DFT results

low-density amorphous InGaZnO4 (4.75 g/cm³), Ga atom (bonded to 4 O; 3.69 Å from the defect) at an O vacancy (charge +2; the missing O was bonded to 1 In and 2 Ga; nearest metals In at 2.5 Å, Ga at 2.6 Å, Ga at 2.8 Å, Zn at 3.3 Å and Zn at 3.3 Å)
functional: r2SCAN meta-GGA
remark: not checked against measurements; a learned potential made the glass; without the cell's charged background, about 0.2 eV higher per unit of positive charge; with the core hole its sign may differ
initial-state Ga 1s binding-energy shift (relative to its element's mean in the defect-free film): 0.09 eV
initial-state Ga 1s binding-energy shift (relative to the same atom without the defect): 0.25 eV